DFT results

Calculations on cubic Li₇Zn (Fm3̄m) with PBEsol yield an E_form of -0.02 eV atom⁻¹.
With r²SCAN, we obtain for Lu3Sc3TaO12 (R3) an E_form of -3.61 eV atom⁻¹.
Calculations on tetragonal ordered Sc₀.₅In₀.₅N (P4mm) with HSE06 yield an E_form of -0.88 eV atom⁻¹.
Calculations on tetragonal InCu₂PSe₄ (I4̄2m) with r²SCAN yield an E_form of -0.18 eV atom⁻¹.
Calculations on purple plague (AuAl₂) (Fm3̄m) with r²SCAN yield an E_form of -0.49 eV atom⁻¹. In the lab, AuAl2 (Fm-3m) shows a formation enthalpy of -30.2 kcal/mol, or -0.437 eV/atom (298 K).
Calculations on orthorhombic Sr₂CuAgF₈ (Fmmm) with HSE06 yield an E_form of -2.82 eV atom⁻¹.
With HSE06, we obtain for tetragonal Sc₂InGaN₄ (P4mm) an E_form of -0.98 eV atom⁻¹.
Calculations on rhombohedral RbZn₂BO₃Br₂ (R32) with r2SCAN+D4 yield an E_form of -1.98 eV atom⁻¹.
Calculations on trigonal Sc₃Ag₂Al (P3̄m1) with LDA yield an E_form of -0.39 eV atom⁻¹.
Calculations on hexagonal NaGeSb (P6₃mc) with r2SCAN+SOC yield an E_form of -0.25 eV atom⁻¹.
With optB88-vdW, we obtain for orthorhombic Sc₃GeSe₂ (Immm) an E_form of -1.50 eV atom⁻¹.
With LDA, we obtain for monoclinic MgMoS₄ (P2/c) an E_form of -0.74 eV atom⁻¹.
With LDA, we obtain for monoclinic Ca₄Sn₂SeS₇ (Pm) an E_form of -1.54 eV atom⁻¹.
With AM05, we obtain for cubic Cu₂Sb (Fm3̄m) (remark: doubtful: it includes the strain energy of another functional's geometry) an E_form of 0.19 eV atom⁻¹. In experiments on Cu2Sb (P4/nmm), the formation enthalpy is -0.0398 eV/atom.
With optB86b-vdW, we obtain for rhombohedral SnGeBi₂Te₅ (R3m) an E_form of -0.20 eV atom⁻¹.
With HSE06, we obtain for monoclinic InGaPSb (Cc) an E_form of -0.29 eV atom⁻¹.
With r²SCAN, we obtain for tetragonal CuAg₂Al (I4/mmm) an E_form of -0.02 eV atom⁻¹.
Calculations on MoPt3 (I4/mmm) with RPA@PBEsol (remark: doubtful: it includes the strain energy of another functional's geometry) yield an E_form of -0.30 eV atom⁻¹.
With HSE06, we obtain for triclinic Be₂Ge₂PBi₂As (P1) an E_form of -0.01 eV atom⁻¹.
Calculations on TaNb3Pd8 (C2/m) with r²SCAN yield an E_form of -0.45 eV atom⁻¹.
With r2SCAN+SOC, we obtain for tetragonal Hg₄CdS₃Se₂ (I4mm) an E_form of -0.21 eV atom⁻¹.
With PBEsol, we obtain for orthorhombic VC (Cmcm) an E_form of -0.11 eV atom⁻¹. In experiments on VC (Fm-3m), the formation enthalpy is -102.6 kJ/mol, or -0.5317 eV/atom (298 K).
Calculations on monoclinic SnGe₂Si₆C (Cm) with PET-MAD-S 1.6 (machine-learned potential) yield an E_form of 0.19 eV atom⁻¹.
Calculations on rhombohedral Rb₂AuBr (R3̄m) with SG4 yield an E_form of -0.85 eV atom⁻¹.
With LDA, we obtain for Si2STe3 (Cm) an E_form of -0.13 eV atom⁻¹.
Calculations on monoclinic Ba₆S₅Te (C2/m) with SevenNet-0 (machine-learned potential) yield an E_form of -2.07 eV atom⁻¹.
Calculations on B2Ga2Al3Sb7 (R3m) with PBEsol yield an E_form of 0.17 eV atom⁻¹.
With PBEsol, we obtain for orthorhombic SrMg₄InPd₂ (Immm) an E_form of -0.44 eV atom⁻¹.
Calculations on AuNi5Sn2 (I4/mmm) with LDA yield an E_form of -0.16 eV atom⁻¹.
Calculations on Ba2GeSe4 (P21/m) with r2SCAN-L yield an E_form of -1.52 eV atom⁻¹.
With rev-vdW-DF2, we obtain for Ca2HgO3 (R-3m) (remark: doubtful: it includes the strain energy of another functional's geometry) an E_form of -2.33 eV atom⁻¹.
With PET-OMAD-S (machine-learned potential), we obtain for hexagonal LaCd₂ (P6/mmm) an E_form of -0.38 eV atom⁻¹.